crystal, symmetry, case, method, remark, result
reaction Ti(C6H6)2* → Ti(cyclo[CCHCHCHCHCH])(C6H6)* + H* on Si/Ti-terminated Ti5Si3(0001), -, -, harmonic transition-state theory on rev-vdW-DF2, this method missed its lab check on barriers; the program warned about an electronic state, "log10 of the forward rate constant in s⁻¹ (200 °C) 12.8; log10 of the forward rate constant in s⁻¹ (300 °C) 12.8; log10 of the forward rate constant in s⁻¹ (400 °C) 12.8; log10 of the backward rate constant in s⁻¹ (300 °C, per site at unit coverages) -11.7; log10 of the reaction probability per collision from the gas (300 °C) 0.0"
"single hydrogen atom at an oxygen vacancy site in amorphous In-W-Zn oxide, cation ratio In:W:Zn = 3:1:2", -, mean value over the sites, HSE06, a learned potential made the glass; not checked against measurements, "lowest single-hop barrier (charge +1, from H on metal to a hydroxyl) 1.08 eV; lowest single-hop barrier (charge +1, H moves among the metals) 1.28 eV"
O-transfer channel of the gas-phase NiCl₂ + N₂O reaction leading to NiOCl₂ + N₂, -, -, PBE0-D3(BJ)//ωB97X-D3(BJ), the same calculation in ωB97M-V missed its lab check on activation energies; a far lower saddle may exist, "activation enthalpy at 298 K (from separated reactants, quintet path) 262.2 kJ/mol"
near-interface Si vacancy in SiO₂/Si₀.₇₅Ge₀.₂₅(110) with the Si₀.₇₅Ge₀.₂₅ strained to match Si, -, "depth in Si₀.₇₅Ge₀.₂₅ = 6.5 Å relative to interface 2, first-shell neighbours 2×Ge, 2×Si", r2SCAN, one site in one model; a nearby site is lower; a lower state of another sort isn't counted; the same calculation in HSE06 missed its lab check, effective correlation energy U (charge -1) 0.36 eV
GaAlAs2 (P-4m2) with Si on 3.12% of the Al sites (3.4×10²⁰ cm⁻³), -, "ordered alloy, periodic array of neutral dopants, at the undoped r2SCAN lattice, no spin-orbit coupling", LAK on r2SCAN geometries, not checked against measurements, Fermi level above the conduction band edge (undoped host with as many electrons in rigid bands) 0.314 eV; density of states at the Fermi level (undoped host with as many electrons in rigid bands) 3.6e+21 per eV per cm³
α-cristobalite SiO2(101) with 4.9 single silanols per nm², -, "reaction O-H* + O-Sn(NMe2)3* → (O)2Sn(NMe2)2* + HNMe2 (later ligand exchange; following O-H* + Sn(NMe2)4 → O-Sn(NMe2)3* + HNMe2; the grafted Sn is bonded to one O of the surface), 1.63 nm² cell", HSE06-D3(BJ)//r2SCAN+rVV10, not checked against measurements, "reaction energy (to the separated products) 0.04 eV; reaction energy (to the separated products, at the best site found) -0.09 eV; reaction energy (to the adsorbed products, before desorption) -0.07 eV; desorption energy of the gaseous product 0.12 eV"
wurtzite AlN, P63mc, "Pd on Al's site, net spin 1 μB at charge +2 and 2 μB at charge +1", DD-r2SCAN + one-dimensional multiphonon theory with HSE06 coupling, "other routes probably dominate; such values missed their lab check badly, and real capture can be far faster", direct multiphonon capture cross-section at 300 K (hole capture at charge +1) 3.2e-20 cm²
extra oxygen atom in an interstitial position near the boundary between HfO₂ (amorphous) and WSe₂ (monolayer), -, "0.2 Å into the monolayer WSe2 from interface 1, bonded to 1 Hf + 1 Se at charge 0, bonded to 3 Hf at charge -2, Fermi level at the VBM of monolayer WSe2, against O2 molecules", HSE06+D3(BJ), one site in one model; not checked against measurements, formation energy (charge 0) -0.86 eV; formation energy (charge -1) 0.29 eV
Pt(CH₂CHCH₂)(CH₂CHCH) dissociation into Pt(CH₂CHCH₂) and CH₂CHCH on the Si-terminated (011) surface of PtSi (lattice axes b < a < c), -, -, r2SCAN+rVV10//rev-vdW-DF2, "the same calculation in rev-vdW-DF2 missed its lab check; the barrier may be far too high, as the path may not begin at the reactant's lowest pose", activation barrier from the adsorbed reactant 0.44 eV
silicon, #227, "interstitial lithium atom at the Frank partial dislocation bounding an extrinsic stacking fault, Burgers vector 1/3⟨111⟩, line along ⟨110⟩, fault plane (111), core structure: 5/7 ring, with every atom fourfold, one defect per 15.4 Å of line", r2SCAN, -, "distance from Li to its nearest atom (in the bulk, charge +1) 2.44 Å; Löwdin charge of Li (in the bulk, charge +1) 0.75 e"
"nitrogen dangling bond with two Al neighbours and one Ga neighbour plus an added F atom, near the interface of Si₃N₄ grown on the polar faces of Al₀.₂₅Ga₀.₇₅N", -, "in the Al₀.₂₅Ga₀.₇₅N, 1.0 Å away from interface 2 with Si₃N₄, nitrogen face (0001̄)", r2SCAN, "one site in one model; the site was built around H, so may be tight; a lower structure may be missing; a nearby site is lower; a lower state of another sort isn't counted; not checked against measurements", binding energy (positive if bound) relative to a free F atom (charge 0 before and after) 2.77 eV; binding energy (positive if bound) relative to a free F atom (Fermi level at the VBM of Al0.25Ga0.75N) 2.77 eV
nickel, #225, "{100}-microfaceted close-packed step (A step) on the (111) surface, no reconstruction, monolayer-high, from the (223) vicinal surface with 9.9 Å wide terraces", LDA on rescaled PBEsol geometries, such dipoles came out smaller than the few measured ones, step dipole moment per period (positive if it lowers the work function) 0.129 D
gaseous CH3F, -, name: fluoromethane, binary-encounter-Bethe (BEB) theory on G0W0 levels//ωB97X-D3(BJ), this method missed its lab check, peak total electron-impact ionization cross section 4.10 Å²
vapor-phase ligand metathesis of BBr₃ with SiCl(CH₃)₃ giving BBr₂Cl and SiBr(CH₃)₃, -, -, ωB97X-D3(BJ), -, reaction entropy at 298 K and 1 bar 8.8 J/(mol K); zero-point contribution to the reaction enthalpy 0.6 kJ/mol
amorphous In-Ga oxide (In:Ga = 1:1), -, "O atom (bonded to 3 In; 3.03 Å from the defect) at an O vacancy (charge 0; the missing O was bonded to 2 In and 2 Ga; nearest metals In at 2.0 Å, Ga at 2.0 Å, Ga at 2.4 Å, In at 2.9 Å and In at 3.4 Å)", HSE06 on r2SCAN geometries, such values missed their lab check; a learned potential made the glass, quadrupole coupling C_Q of ¹⁷O 4.74 MHz
"SiF₃N(CH₃)₂_ad → N(CH₃)₂_ad + SiF₃_ad on ZrSi₂(021) (Si-term., c < a < b)", -, -, harmonic transition-state theory on rev-vdW-DF2, this method missed its lab check on barriers; DFT didn't follow the whole path, "log10 of the forward rate constant in s⁻¹ (200 °C) 5.9; log10 of the forward rate constant in s⁻¹ (300 °C) 6.7; log10 of the forward rate constant in s⁻¹ (400 °C) 7.3; log10 of the backward rate constant in s⁻¹ (300 °C, per site at unit coverages) -2.5; log10 of the reaction probability per collision from the gas (300 °C) -6.0"